First-principles data

At the GLLB-SC level, GeSi$_{2}$ in I$\bar{4}$m2 (+1.2% [001] uniaxial strain) shows a calculated electronic band gap of 0.9 eV.
At the HSE06 level, SrCaSn$_{2}$Te$_{2}$S$_{2}$ in P2/m shows a calculated electronic band gap of 1.4 eV.
At the TPSS level, Al$_{3}$BN$_{2}$P$_{2}$ in P$\bar{4}$m2 (ε$_{biax}$ = +0.8% in the (001) plane) shows a calculated electronic band gap of 0.6 eV.
According to r²SCAN, BaSrPtSi in R3m (cell parameters taken from BaSrPtGe) has a calculated electronic band gap of 0.0 eV.
At the LC-ωPBE level, ZnAlSbTe in R3m (under uniaxial strain of +2% in the [1$\bar{1}$00] direction, other dimensions fixed) shows a calculated electronic band gap of 6.2 eV.
At the N12-SX level, Sr$_{2}$PtH$_{4}$ in I4/mmm shows a calculated electronic band gap of 1.2 eV.
At the r2SCAN0 level, GaAl$_{2}$B$_{2}$Sb$_{5}$ in R3m (-1% [0001] uniaxial strain) shows a calculated electronic band gap of 1.0 eV.
According to HSE06+D3(BJ), rhombohedral diarsenic tritelluride (-3% [0001] uniaxial strain) (remark: doubtful: the gap is so narrow that the bands may be crossed or inverted) has a calculated electronic band gap of 0.1 eV. Experiment gives unstrained As2Te3 (C2/m) a band gap of 1.0 eV (298 K).
At the PBEsol level, ZrRuS in F$\bar{4}$3m shows a calculated electronic band gap of 0.0 eV.
According to r2SCAN50, chalcopyrite beryllium silicon nitride in I$\bar{4}$2d has a calculated electronic band gap of 7.9 eV.
At the HSE06 level, Mg$_{3}$Zn$_{2}$Te$_{5}$ in I$\bar{4}$m2 shows a calculated electronic band gap of 2.6 eV.
At the HSE06 level, Ag4CdN2 in R-3m shows a calculated electronic band gap of 0.0 eV.